Q: What does HSE06 give for the (100) surface of PdZrSb2 (space group P4/nmm) (8.5 Å film)?
A: The density of states within about 0.2 eV of the Fermi level is 0.485 states/eV per atom.

Q: What does GW (G0W0@r2SCAN) give for Ba substituting for Y in YScO3 (space group Imma) (1 in 6)?
A: The theoretical widest gap near the Fermi level is 4.446 eV and the theoretical gap between filled and empty levels is 0.936 eV.
In experiments on YScO3 (phase not stated), the band gap is 5.8 eV (film, co-sputtered on Ge).

Task: estimate the PBEsol result for Ti2Ta2Pt4Al3Cu5 (space group Fmm2).
Answer: formation energy -0.39 eV per atom

Task: estimate the r2SCAN+rVV10 result for V2Ti2O7(010) (space group P-1, no. 2) (15.0-Å-thick slab) (remark: doubtful: it includes the strain energy of another functional's geometry).
Answer: surface energy 1.27 J/m²

Task: estimate the HSE06 result for a neutral Nb vacancy (site 3 of 3) in Nb3VN4 (space group P3m1) (32-atom cell).
Answer: density of states within about 0.4 eV of the Fermi level 0.324 states/eV per atom

Q: What does PBEsol give for neutral antisite Fe on the Rh sublattice (Fe_Rh) in VFeIrRh (space group I-4m2, no. 119) (cell size N_atoms = 32) (remark: doubtful)?
A: The mean outward shift of the defect site's first shell of neighbours is -0.034 Å and the largest shift of a host atom is 0.062 Å.

Task: estimate the PBEsol result for a Se dopant on a Te site (SeTe) in Sc4CuTe (space group P21/m, no. 11) (substitution level 1/4).
Answer: substitution energy -0.58 eV

Task: estimate the LDA+U result for LiFeSn2O6 (space group C2/c, no. 15) (remark: not the ground state).
Answer: magnetic moment 0.50 μB per atom

Q: What does PBEsol+DMFT give for the (100) surface of Nb2WMo6 (space group C2/m) (12.1 Å film)?
A: The largest lasting moment of a d shell in the paramagnet is 0.142 μB, the largest instantaneous moment of a d shell is 1.812 μB and the mass enhancement of the quasiparticles is 1.106.

Q: What does HSE06 give for Si substituting for B in SrB2F8 (space group C2/m) (1 in 8) (remark: doubtful: it includes the strain energy of another functional's geometry)?
A: The substitution energy is 2.35 eV.

Q: What does optB86b-vdW give for Co2ZnAl3 (space group P4/mmm, no. 123)?
A: The density of states within about 0.2 eV of the Fermi level is 0.486 states/eV per atom, the spin polarisation near the Fermi level is 18.86 % and the largest spin moment on one atom is 0.273 μB.

Q: What does PET-OMat-S (machine-learned potential) give for Ca3Ni2Ga4 (space group C2/m, no. 12) (remark: without LO-TO splitting)?
A: The highest zone-center phonon is 238 cm⁻¹.

Task: estimate the HSE06 result for a Sr dopant on a Rb site (SrRb) in ordered Rb0.5Na0.5MgP (space group P4mm, no. 99) (substitution level 1/8) (remark: doubtful: the k-mesh, or the interpolation on it, may be too coarse).
Answer: theoretical widest gap near the Fermi level 1.648 eV, net spin moment of the cell 1 μB and largest spin moment on one atom 0.017 μB

Task: estimate the LDA result for the (010) surface of CsSnF3 (space group Pnma) (4.5 Å film) (remark: doubtful: it includes the strain energy of another functional's geometry).
Answer: surface energy 0.21 J/m²

Q: What does HISS give for Cd2OS(010) (space group Cm, no. 8) (9.7-Å-thick slab)?
A: The electron affinity is 4.24 eV.

Q: What does r2SCAN give for Bi substituting for Pb in Pb2TiNbO6 (space group P4/mmm) (1 in 8)?
A: The density of states within about 0.4 eV of the Fermi level is 0.328 states/eV per atom.

Task: estimate the r2SCAN+D3(BJ) result for a P dopant on a Se site (PSe) (site 1 of 7) in Cd5Zn2Se7 (space group Cm, no. 8) (substitution level 1/21).
Answer: theoretical widest gap near the Fermi level 0.918 eV and theoretical gap between filled and empty levels 0.000 eV

Q: What does r2SCAN give for a Ru dopant on a Fe site (RuFe) (site 1 of 3) in Fe5Ga3 (space group Cmmm, no. 65) (doped with 20% ruthenium)?
A: The lattice constant a is 7.517 Å, the lattice constant c is 3.672 Å, the mean distance from the doped site to its 12 nearest neighbours is 2.634 Å and the change in volume per atom is 3.094 %.

Task: estimate the PBEsol result for Zn2HfO4 (space group C2/m, no. 12).
Answer: electron effective mass 0.34 electron masses

Q: What does r2SCAN give for Sc3Co2Si3 (space group Cmcm)?
A: The density of states within about 0.4 eV of the Fermi level is 0.611 states/eV per atom.

Task: estimate the r2SCAN+rVV10 result for a freestanding sheet of Zr3TaSe8 (space group R-3m, no. 166) (1L).
Answer: work function 5.09 eV

Task: estimate the BEEF-vdW result for a neutral S vacancy (VS) (site 2 of 3) in Mo3S3Se2Te (space group P3m1, no. 156) (36-atom cell, μ_i = μ_i(pure element)) (remark: doubtful: it includes the strain energy of another functional's geometry).
Answer: formation energy 3.06 eV

Q: What does r2SCAN give for the (10-11) surface of HfFe6Sn6 (space group P6/mmm) (8.1 Å film) (remark: not the ground state)?
A: The surface energy is 1.02 J/m².

Q: What does PBEsol give for SnGe (space group Cm)?
A: The theoretical band gap is 0.00 eV.

Q: What does PBEsol give for Pd5S2(001) (space group C2/c, no. 15) (13.4-Å-thick slab)?
A: The density of states within about 0.2 eV of the Fermi level is 0.461 states/eV per atom.

Task: estimate the PBEsol result for a neutral La vacancy (site 2 of 2) in La6CO5 (space group C2/m) (36-atom cell, from the pure elements).
Answer: formation energy 2.65 eV

Task: estimate the PBEsol result for a neutral Ba vacancy (VBa) in BaSrPdAg (space group F-43m, no. 216) (32-atom cell, μ_i = μ_i(pure element)).
Answer: formation energy 2.01 eV

Q: What does HSE06 give for Ti2ZrMoSe3S5 (space group Cm, no. 8)?
A: The density of states within about 0.4 eV of the Fermi level is 0.170 states/eV per atom, the spin polarisation near the Fermi level is 78.52 % and the largest spin moment on one atom is 1.522 μB.

Task: estimate the LDA result for ordered Ti2Ge0.5Si0.5(101) (space group P4/mcc, no. 124) (9.6-Å-thick slab) (remark: doubtful: it includes the strain energy of another functional's geometry).
Answer: surface energy 2.32 J/m²

Q: What does LDA give for a sheet of Ta2BSe2 (space group R-3m) (2 layers)?
A: The theoretical band gap is 0.00 eV.

Q: What does r2SCAN+rVV10 give for PdCrO4(100) (space group Cmmm, no. 65) (9.4-Å-thick slab)?
A: The magnetic moment is 0.22 μB per atom.

Task: estimate the PBEsol result for Sc3CoCu2(110) (space group P4/mmm, no. 123) (8.9-Å-thick slab).
Answer: work function 3.59 eV